- substitutional Ta at the W site in a freestanding 2H-WSe2 monolayer under a compressive biaxial strain of 2%: HSE06 (remark: depends on the cell's size; a lower bound, as the guest's own compounds aren't counted; not checked against measurements) energy of formation when neutral, tungsten-rich, taking tantalum from its bcc crystal -0.54 eV, energy of formation when neutral, selenium-rich, taking tantalum from its bcc crystal -2.44 eV